In4SeS5 [Pmmn], (100) surface; r2SCAN+rVV10; surface energy: 0.52 J/m2
brownmillerite GaMnSr2O5, (110) slab; DFT (r2SCAN); surface energy: 1.17 J/m2
Zr2AlN [P63/mmc], (20-21) surface; DFT-PBEsol; surface energy: 1.86 J/m2
ordered Hg0.25Cd0.75S [P-43m], (210) slab; r2SCAN+rVV10; surface energy: 0.58 J/m2
Hf3SiO8 [P-43m], (100) slab; r2SCAN+rVV10; surface energy: 1.91 J/m2
ordered W0.25Mo0.75 [Ibam], (110) slab; DFT (r2SCAN) (remark: perhaps lowered by a distortion); surface energy: 2.72 J/m2
La4N3F [Cmmm], (110) slab; DFT (r2SCAN); surface energy: 1.04 J/m2
yttrium rhodium gallium germanide YRhGa3Ge [I4mm], (116) slab; DFT (r2SCAN); surface energy: 1.11 J/m2
intermetallic PrAu2In4 [Pnma], (301) slab; DFT (r2SCAN); surface energy: 0.81 J/m2
samarium copper antimonide SmCuSb2 [P4/nmm], (101) slab; DFT (r2SCAN); surface energy: 0.80 J/m2
sodalite-type Al6Ca4O13, (321) slab; r2SCAN+U (remark: may be polar); surface energy: 1.50 J/m2
Ta2WOs [Fm-3m], (211) surface; DFT (r2SCAN); surface energy: 3.49 J/m2